BeZnGe2N4 [Ama2, #40] by GGA-PBEsol → electron effective mass m* 0.21 m₀
Cd5ZnS5Se [Cm, #8] by GGA-PBEsol → electron effective mass m* 0.11 m₀
NaCdI3 [R-3, #148], (0001) in-plane biaxial strain of +2% by GGA-PBEsol → electron effective mass m* 0.25 m₀
Cd3Hg5O8 [P1] by rev-vdW-DF2 → electron effective mass m* 1.37 m₀
SrMn2O8 [P-3m1, #164] by r²SCAN+D3(BJ) → electron effective mass m* 1.75 m₀
Cs3TlF4 [R3m, #160] by AM05 → electron effective mass m* 0.66 m₀
CaBiAsO6 [P312, #149] by r²SCAN → electron effective mass m* 0.45 m₀
SnPb2TeO4Br2 [Amm2, #38] by HSE → electron effective mass m* 0.32 m₀